compound; symmetry; functional; remark; result
tetragonal TiRuPtAl; #99; rev-vdW-DF2; -; electronic DOS in a window of about ±0.4 eV centered on the Fermi energy 0.620 states/eV per atom
ε-Fe₅Al₈; -; DFT (PBEsol); -; "electronic DOS in a window of about ±0.4 eV centered on the Fermi energy 0.545 states/eV per atom; spin polarization ratio near the Fermi energy -50.49 %; maximum spin magnetic moment on a single atom 1.797 μ_B"
1T-NbS2; P-3m1; r²SCAN+D3(BJ); -; "electronic DOS in a window of about ±0.4 eV centered on the Fermi energy 0.515 states/eV per atom; isotropic shear modulus μ (Hill approximation) 32.97 GPa; E_VRH 80.18 GPa; C11 162.9 GPa; C12 38.21 GPa; C13 11.21 GPa"
trigonal Hf₂VN₃; #164; HSE12s; doubtful; electronic DOS in a window of about ±0.4 eV centered on the Fermi energy 0.382 states/eV per atom